Q: What does BLYP give for Sc substituting for La in La2BiO2 [I4/mmm] (1 in 10)?
A: The density of states within about 0.4 eV of the Fermi level is 0.181 states/eV per atom.

Q: What does OFR2 give for a neutral Ni interstitial in TiMoNi4Si9 [Cm] (45-atom cell)?
A: The density of states within about 0.4 eV of the Fermi level is 0.369 states/eV per atom.